Computed values

At the DD-r2SCAN level, the Ge_Si–Te_Si complex in elemental silicon (net spin 1 μB at charge +1 and 0 μB at charge 0) (remark: depends on the cell's size; such barriers missed their lab check, and real ones can be far lower) shows a ΔEb for e⁻ capture (Marcus), initial charge state +1 of 0.39 eV.